compound & space group & system & theory & remark & calculated minimum direct band gap [eV] \\
\hline
rhombohedral Sc₂ZnO₄ & R3m, #160 & - & r2SCAN-L & - & 3.196 \\
trigonal RbPbIrH₆ & P3m1, #156 & - & DD-r2SCANH & - & 3.827 \\
Cd3ZnS2Se2 & P3m1 & - & HSE06 hybrid DFT & - & 1.778 \\
monoclinic NaSbS & P2₁/m, #11 & - & rSCAN & doubtful: the gap is so narrow that the bands may be crossed or inverted & 0.030 \\
tetragonal Bi₃S₃O₂ & I4/mmm, #139 & - & HISS & - & 1.112 \\
trigonal ScGaAl₂N₄ & P3m1, #156 & +1% [0001] uniaxial strain, lateral dimensions fixed & HSE06 hybrid DFT & - & 4.258 \\
monoclinic NaTlZnS₂ & C2/m, #12 & - & LDA+U & - & 1.536 \\
trigonal Y₂S₂Te & P3̄m1, #164 & - & DD-PBE0 & - & 2.761 \\